Simulation summary

With HSE06 on r2SCAN geometries, we obtain for an O atom (bonded to 1 In, 1 Ga and 1 Zn at 1.83 to 2.16 Å) in amorphous InGaZnO4 (defect-free, quenched sample 2) (remark: such values missed their lab check; a learned potential made the glass) a ¹⁷O quadrupole coupling C_Q (eQV_zz/h) of 4.99 MHz.